DFT results

Calculations on interstitial Y in diamond cubic Si [Fd-3m] (charge +2, spin 1/2, about C3v symmetry, nucleus: Si with 4 Si at 2.35 to 2.36 Å, 4.55 Å from the atom with the most spin, mean of 3 alike) with DD-PBE0 on HSE06 geometries yield a Voronoi spin population of the atom of 0.005 electrons.